Simulation summary

Task: estimate the PBE+D3(BJ) result for farringtonite Mg₃P₂O₈.
Answer: calculated band gap 5.12 eV

Q: What does DFT-PBEsol give for Ga6AlAs6Sb in Cm (+1.6% biaxial strain in the (001) plane)?
A: The unit-cell parameter a is 13.70 Å, the b is 4.136 Å, the unit-cell edge length c is 12.04 Å, the density is 4.970 g/cm^3, the mean nearest-neighbour distance is 2.485 Å and the distance from gallium to the closest atom in its first coordination shell is 2.472 Å.

Q: What does PET-OMat-S (machine-learned potential) give for Zr₃Si₃N₈ in R3?
A: The B0 is 148 GPa.

Q: What does DFT-PBE give for Ni₂PrAsP in P4/nmm?
A: The unit-cell parameter a is 4.150 Å and the unit-cell edge length c is 9.353 Å.

Task: estimate the DFT-PBE result for WC-type MoN ((10-10)-plane biaxial strain: -3%, cell clamped out of plane).
Answer: mean density of states in a window of roughly ±0.2 eV centred on EF 0.507 states/eV per atom, avg. Fermi velocity vF 6.565 10⁵ m/s, E(ε) − E(0) 55.23 meV per atom and mean in-plane stress σ∥ (positive = tensile) -30.78 GPa

Q: What does DFT (r2SCAN) give for PbAl2SnO6 in I-42m?
A: The conduction-band effective mass is 0.68 m_0.

Q: What does r2SCAN+rVV10 give for Rb2NiTe2 in Immm (+1% uniaxial strain along [010])?
A: The E(ε) − E(0) is 0.335 meV per atom and the σ_uniaxial (tensile > 0) is 0.323 GPa.

Task: estimate the DFT (r2SCAN) result for TaNbP2 in P-6m2 (at 4 GPa).
Answer: mean density of states in a window of roughly ±0.2 eV centred on EF 0.150 states/eV per atom and avg. Fermi velocity vF 4.183 10⁵ m/s

Q: What does DFT (r2SCAN) give for ScPb2TaO6 in Amm2 (remark: doubtful)?
A: The conduction-band effective mass is 0.84 m_0.

Task: estimate the DFT (LDA) result for Mn₂SrAs₂ in P-3m1 (ferromagnetic configuration).
Answer: total magnetic moment per atom 0.75 Bohr magnetons per atom

Task: estimate the MS2 result for ZrSrO₃ in Imma (remark: doubtful: it includes the strain energy of another functional's geometry).
Answer: total energy with respect to the Pm-3m structure -41.48 meV per atom

Task: estimate the MACE-MPA-0 (machine-learned potential) result for Mg3Sn2O5 in Immm.
Answer: formation energy -2.16 eV per atom

Q: What does rev-vdW-DF2 give for Sn4Se3Te in P4mm?
A: The density is 6.048 g/cm^3, the mean nearest-neighbour distance is 2.931 Å, the unit-cell parameter a is 4.331 Å, the unit-cell edge length c is 12.28 Å and the average distance from the Sn site to its 6 nearest neighbors is 3.068 Å.

Q: What does PET-OMAD-S (machine-learned potential) give for AlGaNP in P3m1 (under biaxial strain of -3% in the (10-10) plane)?
A: The mean atomic volume is 14.9 Å^3/atom.

Q: What does DFT-PBE give for Mg5Hg3S4Se4 in R3m (+3% biaxial strain in the (0001) plane, other dimensions held) (remark: doubtful: the gap is so narrow that the bands may be crossed or inverted)?
A: The calculated band gap is 0.08 eV.

Q: What does PET-OMat-S (machine-learned potential) give for GaScN2 in R3m (remark: without LO-TO splitting)?
A: The top zone-centre optical mode is 622 1/cm.

Q: What does DFT-PBE give for In2Ga3Al3N8 in Pm?
A: The unit-cell parameter a is 5.658 Å, the b is 3.266 Å, the unit-cell edge length c is 10.69 Å, the density is 5.310 g/cm^3, the mean nearest-neighbour distance is 1.947 Å and the conventional-cell β is 90.04 °.

Task: estimate the HSE06@PBE result for ordered GaSe₀.₅S₀.₅ in R3m (under an applied pressure of 6 GPa).
Answer: calculated band gap 1.48 eV

Task: estimate the DFT-PBE result for SnZnNiCo in P4mm (under biaxial strain of -1.2% in the (001) plane).
Answer: unit-cell parameter a 3.069 Å, unit-cell edge length c 5.840 Å, density 9.107 g/cm^3, mean nearest-neighbour distance 2.592 Å, distance from zinc to the closest atom in its first coordination shell 2.574 Å and maximum distance from Zn to its first-shell neighbors 3.069 Å

Q: What does DFT-PBEsol give for BiPFe₂O₆ in R3m (ferromagnetic (10-11) sheets with alternating magnetization)?
A: The maximum local spin moment is 3.693 μ_B.

Task: estimate the DFT (LDA) result for TiSiC₂ in P3m1 (under biaxial strain of +3% in the (0001) plane).
Answer: harmonic mean of the directional hole effective masses 5.459 m_0

Q: What does hybrid DFT (HSE06) give for CuF in P6₃mc?
A: The calculated smallest direct gap is 2.377 eV.

Task: estimate the DFT-PBEsol result for C15 Zn₂Hf in Fd-3m.
Answer: mean density of states in a window of roughly ±0.2 eV centred on EF 1.146 states/eV per atom

Task: estimate the DFT (LDA) result for fcc Fe in Fm-3m (remark: not the ground state).
Answer: mean density of states in a window of roughly ±0.2 eV centred on EF 1.819 states/eV per atom, avg. Fermi velocity vF 3.460 10⁵ m/s and maximum local spin moment 0.001 μ_B
In experiments on it, the ordered moment is 0.7 μB (γ (fcc), for Fe, approximate, metastable γ-Fe at low temperature).